Al8PAs3Sb4 (R3m), Sn substituting for Sb (site 1 of 4), 8.33% Sn / HSE / calculated energy gap between occupied and unoccupied states: 0.000 eV
As1 C2 Si1 Ti4 (P-6m2), (11-20) surface plane, 4.6 Å thick layer / DFT-LDA / average DOS within approximately ±0.2 eV of the Fermi level: 0.550 states/eV per atom
NiPtSi2 (Pmn21) / r²SCAN / ΔEf: -0.57 eV atom⁻¹
Co3 Pt1 Rh1, thin film exposing the (11-20) face, roughly 8 Å in thickness, outermost Rh sites occupied by Ir / r²SCAN / vacuum work function: 4.78 eV
Co4 Pt3 (I4/mmm) / GGA-PBEsol / calculated VBM–CBM gap: 0.00 eV
VNiGa (P-6m2), Pb substituting for Ga, 1 in 12 / HSE12s / average DOS within approximately ±0.4 eV of the Fermi level: 0.565 states/eV per atom
In1 Mg8 (I4/mmm), neutral vacant Mg site (next to 1 In and 11 Mg), 27 atoms per supercell / GGA-PBEsol / average DOS within approximately ±0.4 eV of the Fermi level: 0.433 states/eV per atom
Ni2 Si2 Ti1 W1 (P2_1/m), (010) surface plane, 9.0 Å thick layer / r²SCAN / average nearest-neighbor distance: 2.345 Å / distance between the top and bottom atomic planes of the slab: 7.645 Å / minimum nearest-neighbour distance: 2.221 Å
Cr3 N6 W2 Zr1 (P312) / sX-LDA / max. atomic spin moment ms: 3.130 Bohr magnetons
Ga3 In1 Se2 Te2 (Cm) / HSE06+D3 / calculated Eg (direct): 0.972 eV
Ge1 S2 Se2 Sn1 (Cm) / DFT-LDA (remark: doubtful: differences from other cells or methods may come from unequal k-meshes, smearings or other settings) / me*: 0.35 m₀
Sb1 Se8 V4 (F-43m), (001) surface plane, 15.3 Å thick layer / optPBE-vdW / vacuum work function: 5.07 eV
Ca1 Pt4 Sn2 Y1 (P-6m2), (11-20) surface plane, 6.8 Å thick layer / HISS / calculated VBM–CBM gap: 0.00 eV
Pb2Sn2HgS5 (Cm), Cl substituting for S (site 5 of 5), 1 in 15 / r²SCAN / substitutional energy: -0.30 eV
PtNiPb2O6 (R3), neutral Pb vacancy (site 1 of 2), 40-atom cell / r2SCAN-L (remark: not the ground state) / average DOS within approximately ±0.4 eV of the Fermi level: 0.296 states/eV per atom / near-EF spin polarization: -15.51 % / net spin magnetization integrated over the cell: 7.003 Bohr magnetons / max. atomic spin moment ms: 1.516 Bohr magnetons
Cd1 S3 Te2 Zn4 (Imm2), (010) surface plane, 8.1 Å thick layer / DFT-LDA / electron affinity: 4.02 eV